DFT results

| formula | space group | system | method | volume [A^3/atom] |
|---|---|---|---|---|
| WMo2TiSe8 | P3m1 | +3.6% uniaxial strain along [11-20] | rVV10 | 22.1 |